First-principles data

Within r2SCAN meta-GGA, U5Co6B2 (P6/mmm) is found to have a calculated density of 14.61 g/cm3, an energy above the convex hull of competing phases of 93 meV atom⁻¹, a cohesive energy Ec of 5.38 eV atom⁻¹ and a density of states at the Fermi level of 0.69 per eV per atom. Cs2SbBr6 (Fm-3m) was studied in HSEsol, where its calculated density equals 4.58 g/cm3 and its energy above the convex hull of competing phases equals -7 meV atom⁻¹. RbIF6 (Fm-3m) was studied in r2SCAN meta-GGA, where its calculated density equals 2.44 g/cm3 and its cohesive energy Ec equals 2.91 eV atom⁻¹. SbAsF6 (Pm) was studied in r²SCAN+D4, where its calculated density equals 3.99 g/cm3 and its energy above the convex hull of competing phases equals 9 meV atom⁻¹. KPa(BO3)2 (R-3) was studied in r²SCAN+rVV10, where its calculated density equals 4.63 g/cm3 and its cohesive energy Ec equals 6.76 eV atom⁻¹. Within r²SCAN+rVV10, CaZnSn (P63mc) is found to have a calculated density of 5.34 g/cm3, a cohesive energy Ec of 3.06 eV atom⁻¹ and a density of states at the Fermi level of 0.087 per eV per atom. RbMnCoAs2 (P4/mmm) was studied in r2SCAN meta-GGA, where its calculated density equals 5.19 g/cm3, its cohesive energy Ec equals 3.35 eV atom⁻¹ and its density of states at the Fermi level equals 0.447 per eV per atom. Cs2HgSn (Cmme) was studied in r2SCAN meta-GGA, where its calculated density equals 5.03 g/cm3, its energy above the convex hull of competing phases equals 55 meV atom⁻¹ and its cohesive energy Ec equals 1.57 eV atom⁻¹. Within GGA-PBE, Na13Zn4As3 (P-6m2) is found to have a calculated density of 2.31 g/cm3, a cohesive energy Ec of 1.57 eV atom⁻¹ and a density of states at the Fermi level of 0.23 per eV per atom. Within r2SCAN meta-GGA, GdSn2 (Cmcm) is found to have a calculated density of 8.15 g/cm3, an energy above the convex hull of competing phases of -16 meV atom⁻¹, a cohesive energy Ec of 4.13 eV atom⁻¹ and a density of states at the Fermi level of 0.38 per eV per atom. Within DFT-LDA, Li2GeO3 (C2/c) is found to have a calculated density of 4.60 g/cm3. Measurements on Li2GeO3 (Cmc21) find a density of 3.5 g/cm³ (single crystal, 293 K, ultrasonic velocity). GdCCl (C2/m) was studied in r²SCAN+rVV10, where its calculated density equals 5.58 g/cm3, its energy above the convex hull of competing phases equals -15 meV atom⁻¹, its cohesive energy Ec equals 5.94 eV atom⁻¹ and its density of states at the Fermi level equals 0.25 per eV per atom.